DFT results

Within DFT-r2SCAN, H interstitial in low-density amorphous InGaZnO₄ (5.24 g/cm³) (-1 charge state, OH with O bonded to Zn×2 (2.03/2.12 Å) and In (2.37 Å), d(H···O) = 2.5 Å to the next O) (remark: a learned potential made the glass; this method's wavenumbers just missed their lab check) is found to have a harmonic vibrational frequency of the O-H stretch of 3718 1/cm, a bond length d(O-H) of 0.968 Å and a Bader net charge on hydrogen of 0.57 e.